Calculated properties

| Crystal | Space group | Case | Theory | Remark | Result |
|---|---|---|---|---|---|
| hcp Gd | P63/mmc | - | DFT (r2SCAN) | doubtful | DOS within ~0.2 eV of E_F 0.614 states/eV per atom; spin polarisation in the vicinity of the Fermi level 16.90 % |
| YMnAl | - | (100) film, about 10 Å thick (on the ordered crystal's own axes), with Pb for the outermost Al | DFT (r2SCAN) | - | DOS within ~0.2 eV of E_F 0.803 states/eV per atom; spin polarisation in the vicinity of the Fermi level -5.99 %; largest on-site spin moment 3.616 Bohr magnetons |
| (110)-oriented delta′-Ti2N surface | - | 7.3-Å-thick slab | DFT-PBE | - | DOS within ~0.2 eV of E_F 0.881 states/eV per atom |
| (010)-oriented orthorhombic PtPd3Ni2Si3 surface | Amm2 | 10.6-Å-thick slab | DFT (r2SCAN) | - | DOS within ~0.2 eV of E_F 0.297 states/eV per atom |
| (010)-oriented orthorhombic Ti2GaSi surface | Pmc2_1 | 15.3-Å-thick slab | DFT-PBE | - | DOS within ~0.2 eV of E_F 0.943 states/eV per atom |
| (111)-oriented Rh surface | - | 19.7-Å-thick slab | DFT-PBE | - | DOS within ~0.2 eV of E_F 1.494 states/eV per atom |
| Pt4Pd | C2/m | (100) surface, 4.0 Å film | DFT-PBEsol | - | DOS within ~0.2 eV of E_F 1.821 states/eV per atom |
| (111)-oriented L12 ZrIr3 surface | Pm-3m | 9.2-Å-thick slab | PBE+SOC | - | DOS within ~0.2 eV of E_F 1.097 states/eV per atom |
| ordered Ta0.8Nb0.2C | - | (100) film, around 9 Å thick, {211} surface in the parent cubic setting | DFT-PBEsol | - | DOS within ~0.2 eV of E_F 0.287 states/eV per atom |
| Ti2Mo3 | - | (100) film, around 13 Å thick, {211} surface in the parent cubic setting | DFT-PBE | - | DOS within ~0.2 eV of E_F 1.171 states/eV per atom |
| (100)-oriented orthorhombic Pd2GaSb surface | Pmn2_1 | 3.7-Å-thick slab | revPBE | - | DOS within ~0.2 eV of E_F 0.476 states/eV per atom |
| MnP-type IrSi | Pnma | - | rVV10 | - | DOS within ~0.2 eV of E_F 0.399 states/eV per atom |
| CoP | - | (001) film, approximately 11 Å thick, with As on the outermost P sites | optB88-vdW | - | DOS within ~0.2 eV of E_F 0.461 states/eV per atom |
| NiGaS2Br2 | Pmm2 | sheet, 2 layers | DFT (LDA) | - | DOS within ~0.2 eV of E_F 0.478 states/eV per atom; largest on-site spin moment 0.000 Bohr magnetons |
| (110)-oriented Heusler MnCo2Si surface | - | 7.8-Å-thick slab | DFT (LDA) | doubtful | DOS within ~0.2 eV of E_F 0.712 states/eV per atom; spin polarisation in the vicinity of the Fermi level 24.99 % |
| RuIr | P4/mmm | (110) surface, 5.7 Å film | DFT (LDA) | - | DOS within ~0.2 eV of E_F 1.434 states/eV per atom |
| Fe3Pt | - | (111) film, approximately 9 Å thick, with Os on the outermost Fe sites | DFT-PBE | - | DOS within ~0.2 eV of E_F 1.079 states/eV per atom; spin polarisation in the vicinity of the Fermi level 7.44 %; largest on-site spin moment 2.490 Bohr magnetons |
| (100)-oriented monoclinic CoCu2 surface | C2/m | 18.4-Å-thick slab | DFT-PBEsol | - | DOS within ~0.2 eV of E_F 0.985 states/eV per atom; spin polarisation in the vicinity of the Fermi level -62.20 %; largest on-site spin moment 1.574 Bohr magnetons |
| (110)-oriented tetragonal AuSn3 surface | P4/mmm | 4.2-Å-thick slab | DFT (LDA) | doubtful | DOS within ~0.2 eV of E_F 0.672 states/eV per atom |
| (111)-oriented Mo surface | - | 5.4-Å-thick slab | BLYP | - | DOS within ~0.2 eV of E_F 1.380 states/eV per atom |
| (10-10)-oriented hexagonal NbC surface | P6_3/mmc | 5.4-Å-thick slab | DFT (r2SCAN) | - | DOS within ~0.2 eV of E_F 0.408 states/eV per atom |
| monoclinic SnMoSSe3 | Cm | sheet, 1L | r2SCAN+rVV10 | doubtful | DOS within ~0.2 eV of E_F 0.348 states/eV per atom |
| (111)-oriented Pd surface | - | 11.2-Å-thick slab | PW91 | - | DOS within ~0.2 eV of E_F 2.093 states/eV per atom |
| AlCu | - | (100) film, slab thickness of about 11 Å | DFT (LDA) | doubtful | DOS within ~0.2 eV of E_F 0.357 states/eV per atom |